DFT results

MACE-MPA-0 (machine-learned potential) run on In2AlGaO6 [Cm] finished: largest normal-mode wavenumber at the simulation cell's Brillouin-zone center = 687.0 cm^-1, alloy formation enthalpy from the Cm parent compounds InGaO3 and InAlO3 = -6.314 meV/atom
PET-MAD-S 1.6 (machine-learned potential) run on ThScAs2 [P4/mmm] finished: largest normal-mode wavenumber at the simulation cell's Brillouin-zone center = 220.4 cm^-1, alloy formation enthalpy from the Fm-3m parent compounds ThAs and ScAs = 93.45 meV/atom